DFT results

- Ag2AlGeTe4 in Pmn21: r2SCAN+rVV10 Fermi-level density of states 0.21 per eV per atom
- Hf$_{2}$Ta$_{3}$Si$_{4}$ in P2$_{1}$/c, no. 14: DFT (r2SCAN) Fermi-level density of states 0.29 per eV per atom
- BaPdCu$_{2}$Ga$_{4}$ in R$\bar{3}$m, no. 166: DFT (r2SCAN) Fermi-level density of states 0.35 per eV per atom
- YRhIrSi$_{2}$ in I$\bar{4}$m2, no. 119: DFT (r2SCAN) Fermi-level density of states 0.39 per eV per atom
- La$_{2}$Pd$_{4}$Ga$_{3}$ in Cmce, no. 64: DFT (r2SCAN) Fermi-level density of states 0.64 per eV per atom
- La$_{2}$Cu$_{4}$Ge$_{3}$Si in P$\bar{4}$m2, no. 115: DFT (r2SCAN) Fermi-level density of states 0.35 per eV per atom
- MgZr$_{2}$Rh$_{4}$Zn in R$\bar{3}$m, no. 166: DFT (r2SCAN) Fermi-level density of states 0.21 per eV per atom
- ZrTaNb$_{4}$ in C2/m, no. 12: DFT (r2SCAN) Fermi-level density of states 1.57 per eV per atom
- Pd$_{4}$Cu$_{4}$Zn in I4/mmm, no. 139: DFT (r2SCAN) Fermi-level density of states 0.31 per eV per atom
- UCoAs2 in P4/nmm: DFT (r2SCAN) Fermi-level density of states 0.56 per eV per atom
- Ca3Pd20Si6 in Fm-3m: DFT (r2SCAN) Fermi-level density of states 0.37 per eV per atom
- YNi$_{4}$As in Cmmm, no. 65: DFT (r2SCAN) Fermi-level density of states 0.69 per eV per atom
- Sr$_{2}$Rh$_{4}$InGa$_{3}$ in P$\bar{4}$m2, no. 115: DFT (r2SCAN) Fermi-level density of states 0.41 per eV per atom
- Hf$_{2}$TiTaN in P4/mmm, no. 123: DFT (r2SCAN) Fermi-level density of states 0.56 per eV per atom
- YTaFe$_{4}$ in F$\bar{4}$3m, no. 216: DFT (r2SCAN) Fermi-level density of states 0.59 per eV per atom
- La$_{2}$Ag$_{2}$In in P4/mbm, no. 127: DFT (r2SCAN) Fermi-level density of states 0.74 per eV per atom